Calculated properties

At the DFT-PBEsol level, the (100) surface of LaIrAuAl5 in Imm2 (10.3 Å film) shows a work function of 4.32 eV. At the DFT-PBEsol level, As on the Se site (AsSe) (next to 1 Nb and 2 Zr) in a sheet of NbZr2Se6 (1 in 18) shows a work function of 5.18 eV. At the MS-B86bl level, the (10-10) hexagonal AlPdTi surface in P63/mmc (3.8 Å film) shows a work function of 4.38 eV. At the r2SCAN+rVV10 level, the (0 0 1) orthorhombic PtNbSi surface in Pnma (11.0 Å film) shows a work function of 4.56 eV. According to DFT (LDA), a (11-20)-oriented film of TiNaS2 (about 10 Å thick, with K for the outermost Na) has a work function of 3.07 eV. At the DFT-r2SCAN level, the (110) surface of Nb3Ni2 in I4/mmm (4.5 Å film) shows a work function of 4.44 eV. According to DFT-r2SCAN, the (10-10) C14 Zn2Ti surface in P63/mmc (4.3 Å film) (remark: doubtful) has a work function of 4.22 eV. According to DFT-PBEsol, the (0 0 1) tetragonal AlGa2 surface in P4/mmm (12.2 Å film) has a work function of 4.30 eV. At the DFT-HSE06 level, the (0 1 0) monoclinic MoTi4 surface in P21/m (4.4 Å film) shows a work function of 3.89 eV. At the DFT-HSE06 level, the (1 1 0) cubic Ga2PdRu surface in Fm-3m (8.5 Å film) shows a work function of 4.78 eV. At the DFT-PBEsol level, the (1 0 0) tetragonal GaZnCuIr surface in I-4m2 (5.7 Å film) shows a work function of 4.67 eV. According to DFT-HSE06, the (1 0 0) tetragonal PdSc2Si2 surface in P4/mbm (12.6 Å film) has a work function of 3.64 eV. According to BEEF-vdW, the (1 0 0) tetragonal CuAg2SbSe4 surface in I-42m (11.5 Å film) has a work function of 5.16 eV. At the DFT-PBEsol level, the (1 1 0) cubic W2NbTa surface in Fm-3m (4.5 Å film) shows a work function of 4.64 eV. At the DFT-HSE06 level, a (100) film of TiIrAu (about 13 Å thick (on the ordered crystal's own axes), with Pt for the outermost Au) shows a work function of 4.73 eV. According to EV93, the (1 0 0) orthorhombic Ni5ZrB2 surface in Immm (8.4 Å film) has a work function of 3.84 eV. At the WC level, the (0 1 0) orthorhombic RhZrAs surface in Pnma (7.8 Å film) shows a work function of 4.28 eV. According to DFT-r2SCAN, a neutral S vacancy (VS) in a sheet of ZrHfS2Te2 (36-atom cell) has a work function of 4.78 eV. According to AM05, the (0001) rhombohedral Au2Pd3Ca surface in R-3m (7.0 Å film) has a work function of 3.38 eV. According to DFT-PBEsol, the (1 1 0) tetragonal Zr2HfC3 surface in I4/mmm (9.3 Å film) has a work function of 4.05 eV. At the DFT-PBEsol level, the (1 0 0) orthorhombic AlPt2Sc3 surface in Immm (7.1 Å film) shows a work function of 3.51 eV. At the DFT-PBEsol level, the (1 0 0) tetragonal RhIr2Cr surface in I-4m2 (7.5 Å film) shows a work function of 5.13 eV. According to MVS, the (1 0 0) orthorhombic Sn7Y3 surface in Cmmm (8.7 Å film) has a work function of 4.01 eV. At the N12 level, the (0 0 1) tetragonal Co4ZrGe6 surface in I-42m (4.3 Å film) shows a work function of 4.56 eV. According to BEEF-vdW, the (1 0 0) orthorhombic GaPd2Sc2 surface in Immm (8.5 Å film) has a work function of 4.24 eV. According to DFT-PBEsol, the (1 1 0) tetragonal NbTiZr2N4 surface in P4mm (11.1 Å film) has a work function of 2.66 eV. At the DFT-HSE06 level, a neutral Cl-on-Se antisite in a sheet of ScSeCl (36-atom cell) (remark: doubtful) shows a work function of 4.28 eV. According to HSE12, the (0 0 1) tetragonal Zn2La4O surface in I4/mmm (21.8 Å film) has a work function of 2.05 eV. At the DFT-PBEsol level, the (1 0 0) tetragonal PdRhFe surface in P4/nmm (6.7 Å film) shows a work function of 4.45 eV. At the DFT-r2SCAN level, the (10-10) hexagonal Ga2Cu3Mg surface in P63/mmc (7.2 Å film) shows a work function of 4.35 eV. At the DFT-r2SCAN level, a (100)-oriented film of Zn2Ca2Sr (about 9 Å thick (on the ordered crystal's own axes), with Mg for the outermost Ca) shows a work function of 2.99 eV. According to r2SCAN+SOC, the (0 0 1) tetragonal Pt2Ta surface in I4/mmm (8.4 Å film) has a work function of 5.34 eV.